First-principles data

Within PBE+D3(BJ), ZrPt2Se6 (zirconium platinum selenide) (P-3m1, #164) (+1% strain applied along the [1-100] axis) is found to have a mean ε_trans of -0.310 %.
Within PBEsol, Ba3Ru2O7 (barium ruthenium oxide) (I4/mmm, #139) (+1% strain applied along the [001] axis) is found to have a mean ε_trans of -0.323 %.